SrTa4O11 (space group P6322); r2SCAN meta-GGA; gap slope with pressure: 21.5 meV/GPa; calculated gap slope with log volume: -3.99 eV; calculated least direct gap slope with log volume: -3.97 eV; hydrostatic bulk modulus: 186 GPa
La3ReO8 (space group Cmcm, orthorhombic); r2SCAN meta-GGA; gap slope with pressure: -6.2 meV/GPa; calculated gap slope with log volume: 0.80 eV; calculated least direct gap slope with log volume: 1.27 eV; hydrostatic bulk modulus: 128 GPa
ErBi2O4Cl (space group P4/mmm); r2SCAN meta-GGA (remark: 4f levels left out); gap slope with pressure: -19.6 meV/GPa; calculated gap slope with log volume: 1.39 eV; calculated least direct gap slope with log volume: 2.16 eV; hydrostatic bulk modulus: 71.2 GPa
cesium manganese ferrocyanide (space group Fm-3m, cubic); r2SCAN meta-GGA; gap slope with pressure: -167 meV/GPa; calculated gap slope with log volume: 9.14 eV; log moment slope with log volume: -0.02; hydrostatic bulk modulus: 54.7 GPa
PtAlTaO6 (space group P42nm, tetragonal); r2SCAN meta-GGA; gap slope with pressure: 12.7 meV/GPa; calculated gap slope with log volume: -3.13 eV; calculated least direct gap slope with log volume: -2.84 eV; hydrostatic bulk modulus: 247 GPa
BaAl4O7 (space group Pnma); r2SCAN meta-GGA; gap slope with pressure: 73.2 meV/GPa; calculated gap slope with log volume: -5.87 eV; calculated least direct gap slope with log volume: -5.87 eV; hydrostatic bulk modulus: 80.2 GPa
CuInZrSe3 (space group Cmcm, orthorhombic); r2SCAN meta-GGA; gap slope with pressure: -158 meV/GPa; calculated gap slope with log volume: 5.67 eV; calculated least direct gap slope with log volume: 5.67 eV; hydrostatic bulk modulus: 35.9 GPa
Na6MnTe4 (space group P63mc, hexagonal); r2SCAN+rVV10; gap slope with pressure: 68.8 meV/GPa; calculated gap slope with log volume: -1.50 eV; calculated least direct gap slope with log volume: -1.50 eV; log moment slope with log volume: 0.02; hydrostatic bulk modulus: 21.8 GPa
antifluorite Na2Se (space group Fm-3m); r2SCAN+rVV10; gap slope with pressure: 111 meV/GPa; calculated gap slope with log volume: -3.04 eV; calculated least direct gap slope with log volume: -3.04 eV; hydrostatic bulk modulus: 27.3 GPa
Mn2FeReO6 (space group P21/c); r2SCAN+U; gap slope with pressure: -6.4 meV/GPa; calculated gap slope with log volume: 0.95 eV; calculated least direct gap slope with log volume: 0.51 eV; log moment slope with log volume: 0.03; hydrostatic bulk modulus: 148 GPa
TlCrF4 (space group C2/c); r2SCAN+U; gap slope with pressure: -9.7 meV/GPa; calculated gap slope with log volume: 0.44 eV; log moment slope with log volume: 0.02; hydrostatic bulk modulus: 45.2 GPa
hexatitanic acid (space group C2/m, monoclinic); r2SCAN meta-GGA; gap slope with pressure: 10.1 meV/GPa; calculated gap slope with log volume: -0.79 eV; hydrostatic bulk modulus: 78.8 GPa
CaC4O4 (space group I41/amd); r2SCAN meta-GGA; gap slope with pressure: -21.5 meV/GPa; calculated gap slope with log volume: 1.40 eV; calculated least direct gap slope with log volume: 1.30 eV; hydrostatic bulk modulus: 65.0 GPa
SrBiSe3 (space group C2/m); r2SCAN+rVV10; gap slope with pressure: -54.9 meV/GPa; calculated gap slope with log volume: 1.73 eV; calculated least direct gap slope with log volume: 1.69 eV; hydrostatic bulk modulus: 31.4 GPa
olivine-type NaEuGeO4; r2SCAN meta-GGA; gap slope with pressure: 11.2 meV/GPa; calculated gap slope with log volume: -0.99 eV; calculated least direct gap slope with log volume: -0.91 eV; log moment slope with log volume: 0.09; hydrostatic bulk modulus: 88.6 GPa
Ca2Co3O8 (space group P-1); r2SCAN+U; gap slope with pressure: -5.4 meV/GPa; calculated gap slope with log volume: 0.79 eV; calculated least direct gap slope with log volume: 0.38 eV; log moment slope with log volume: 0.78; hydrostatic bulk modulus: 146 GPa
C26H14Cl2N2O4 (space group P-1, triclinic); r2SCAN+rVV10; gap slope with pressure: 19.3 meV/GPa; calculated gap slope with log volume: -0.24 eV; calculated least direct gap slope with log volume: -0.63 eV; hydrostatic bulk modulus: 12.6 GPa
wurtz-stannite Li2CdSiS4; r2SCAN meta-GGA; gap slope with pressure: 78.3 meV/GPa; calculated gap slope with log volume: -3.43 eV; calculated least direct gap slope with log volume: -3.88 eV; hydrostatic bulk modulus: 43.8 GPa
AlCrW2O8 (space group P2/c, monoclinic); r2SCAN+U; gap slope with pressure: -0.9 meV/GPa; calculated gap slope with log volume: 0.20 eV; calculated least direct gap slope with log volume: 0.20 eV; log moment slope with log volume: 0.40; hydrostatic bulk modulus: 230 GPa
CuAt (space group I4/m); r2SCAN+rVV10; gap slope with pressure: -3.1 meV/GPa; calculated gap slope with log volume: 0.04 eV; calculated least direct gap slope with log volume: 1.10 eV; hydrostatic bulk modulus: 14.4 GPa
YSi3N5 (space group P212121, orthorhombic); r2SCAN meta-GGA; gap slope with pressure: 18.4 meV/GPa; calculated gap slope with log volume: -3.08 eV; calculated least direct gap slope with log volume: -3.10 eV; hydrostatic bulk modulus: 168 GPa
Na2O2·8H2O (space group C2/c, monoclinic); r2SCAN+rVV10; gap slope with pressure: 196 meV/GPa; calculated gap slope with log volume: -5.65 eV; calculated least direct gap slope with log volume: -5.70 eV; hydrostatic bulk modulus: 28.8 GPa
trirutile-type lithium hexafluorotitanate; r2SCAN meta-GGA; gap slope with pressure: 2.8 meV/GPa; calculated gap slope with log volume: -0.16 eV; calculated least direct gap slope with log volume: -0.16 eV; hydrostatic bulk modulus: 57.1 GPa
Ca2BN2H (space group Pnma, orthorhombic); r2SCAN meta-GGA; gap slope with pressure: -18.9 meV/GPa; calculated gap slope with log volume: 1.36 eV; calculated least direct gap slope with log volume: 0.40 eV; hydrostatic bulk modulus: 72.2 GPa
CsIO3 (space group R3m); r2SCAN meta-GGA; gap slope with pressure: -146 meV/GPa; calculated gap slope with log volume: 3.33 eV; calculated least direct gap slope with log volume: 3.33 eV; hydrostatic bulk modulus: 22.8 GPa
KPrTe2 (space group R-3m); r2SCAN+rVV10 (remark: 4f levels left out); gap slope with pressure: -78.6 meV/GPa; calculated gap slope with log volume: 2.31 eV; calculated least direct gap slope with log volume: 1.94 eV; hydrostatic bulk modulus: 29.4 GPa
SrNdCuS3 (space group Pnma, orthorhombic); r2SCAN meta-GGA (remark: 4f levels left out); gap slope with pressure: -9.2 meV/GPa; calculated gap slope with log volume: 0.50 eV; calculated least direct gap slope with log volume: 0.50 eV; hydrostatic bulk modulus: 53.9 GPa
Si3As4 (space group P-43m); r2SCAN meta-GGA; gap slope with pressure: -36.4 meV/GPa; calculated gap slope with log volume: 2.40 eV; calculated least direct gap slope with log volume: 1.69 eV; hydrostatic bulk modulus: 65.9 GPa
Ca2CuF6 (space group P42/mnm, tetragonal); r2SCAN meta-GGA; gap slope with pressure: -1.9 meV/GPa; calculated gap slope with log volume: 0.16 eV; calculated least direct gap slope with log volume: 0.16 eV; log moment slope with log volume: 0.00; hydrostatic bulk modulus: 84.1 GPa
YPO4·2H2O (space group C2/c, monoclinic); r2SCAN+rVV10; gap slope with pressure: 96.1 meV/GPa; calculated gap slope with log volume: -7.44 eV; calculated least direct gap slope with log volume: -7.23 eV; hydrostatic bulk modulus: 77.4 GPa
Bi2ZnPtO6 (space group P21/c, monoclinic); r2SCAN meta-GGA; gap slope with pressure: 14.0 meV/GPa; calculated gap slope with log volume: -1.54 eV; calculated least direct gap slope with log volume: -1.08 eV; hydrostatic bulk modulus: 111 GPa
SrSnSi3O9 (space group P-6c2, hexagonal); r2SCAN meta-GGA; gap slope with pressure: 51.7 meV/GPa; calculated gap slope with log volume: -6.16 eV; calculated least direct gap slope with log volume: -6.00 eV; hydrostatic bulk modulus: 119 GPa